Simulation summary

RPBE run on Ti at the bcc Mo Σ19(116)[11̄0] STGB, 1.63 solute atoms per nm² (remark: the same calculation in r2SCAN missed its lab check) finished: ΔE_seg of the lowest-energy segregation site vs. the most stable bulk Mo site (negative = favourable) = -0.11 eV